DFT results

[MACE-MPA-0 (machine-learned potential)] Ti2Mo4Co7 (R3m): formation energy = -0.13 eV atom⁻¹
[r2SCAN] HfZrW4 (F-43m) (remark: doubtful: it includes the strain energy of another functional's geometry): formation energy = -0.16 eV atom⁻¹
[PBE+D3(BJ)] ordered Ba0.5Ca0.5O (R-3m): formation energy = -2.11 eV atom⁻¹
[PET-OMat-S+D3(BJ) (machine-learned potential)] CsInP2S6 (Imm2): formation energy = -0.58 eV atom⁻¹
[r2SCAN] ordered AlP0.5As0.5 (Ima2) (remark: doubtful: it includes the strain energy of another functional's geometry): formation energy = -0.68 eV atom⁻¹
[PET-OMAD-S+D3(BJ) (machine-learned potential)] ordered In0.75Ga0.25S (P3m1): formation energy = -0.60 eV atom⁻¹
[WC] CsCl-type LiPd (Pm-3m) (remark: doubtful: it includes the strain energy of another functional's geometry): formation energy = -0.35 eV atom⁻¹
[PET-OMat-S (machine-learned potential)] TaNb2N3 (R32): formation energy = -1.17 eV atom⁻¹
[vdW-DF-cx] VFe7B4 (Cmm2) (remark: doubtful: it includes the strain energy of another functional's geometry): formation energy = -0.42 eV atom⁻¹
[PBEsol] HfV (P-6m2): formation energy = 0.39 eV atom⁻¹
[PBE] WCr22C6 (Fm-3m): formation energy = -0.04 eV atom⁻¹
[PET-MAD-S 1.6 (machine-learned potential)] SnPF (P3m1) (remark: doubtful: it includes the strain energy of another functional's geometry): formation energy = -0.71 eV atom⁻¹
[PBE] SrAl2ZrO6 (P4/mmm): formation energy = -2.89 eV atom⁻¹
[MACE-MPA-0 (machine-learned potential)] Ba2SnZrO6 (P4/mmm): formation energy = -2.86 eV atom⁻¹
[MACE-MPA-0 (machine-learned potential)] Hf3Mo3CN5 (P3m1): formation energy = -0.93 eV atom⁻¹
[LDA] rutile hafnium oxide: formation energy = -4.07 eV atom⁻¹ [measured: HfO2 (monoclinic, P21/c): formation enthalpy -1144.7 kJ/mol, or -3.9547 eV/atom (298 K)]
[revTPSS] Cd2SbVAs4 (Pmm2): formation energy = 0.13 eV atom⁻¹
[PBE] GeSiO4 (C2221): formation energy = -2.20 eV atom⁻¹
[PET-OMat-S (machine-learned potential)] Li4SrSe2I2 (P4/mmm): formation energy = -1.37 eV atom⁻¹
[MACE-MPA-0+D3(BJ) (machine-learned potential)] CuAu-ordered AgInSe2 (P-4m2): formation energy = -0.38 eV atom⁻¹ [measured: AgInSe2 (I-42d): formation enthalpy -241.8 kJ/mol]
[PBE] MoNbS2Se2 (P-6m2) (remark: doubtful: it includes the strain energy of another functional's geometry): formation energy = -0.80 eV atom⁻¹
[PET-MAD-S 1.6 (machine-learned potential)] ordered NbS1.5Te0.5 (P3m1) (remark: doubtful: it includes the strain energy of another functional's geometry): formation energy = -1.05 eV atom⁻¹
[vdW-DF-C09] Ga6P5As (P3m1): formation energy = -0.35 eV atom⁻¹
[PBE+D3(BJ)] GeSi2N4 (Cc) (remark: doubtful: it includes the strain energy of another functional's geometry): formation energy = -0.79 eV atom⁻¹
[AM05] InYSc2N4 (Pmm2) (remark: doubtful: it includes the strain energy of another functional's geometry): formation energy = -1.44 eV atom⁻¹
[LDA] ordered MnSe0.5Te0.5 (P-6m2): formation energy = -0.19 eV atom⁻¹
[vdW-DF] IrCuAl2 (P4/mmm) (remark: doubtful: it includes the strain energy of another functional's geometry): formation energy = -0.53 eV atom⁻¹
[PBEsol] AuNi3In2 (P-6m2): formation energy = 0.03 eV atom⁻¹
[PBE] rock-salt TiN (Fm-3m): formation energy = -1.70 eV atom⁻¹ [measured: formation enthalpy -80.5 kcal/mol (face-centred cubic)]
[PW91] In2B3PSb4 (R3m): formation energy = 0.24 eV atom⁻¹
[PET-MAD-S 1.6 (machine-learned potential)] TiTaSi2 (Pm): formation energy = -0.38 eV atom⁻¹
[r2SCAN] Sn4S2SeTe (Pm) (remark: doubtful: it includes the strain energy of another functional's geometry): formation energy = -0.40 eV atom⁻¹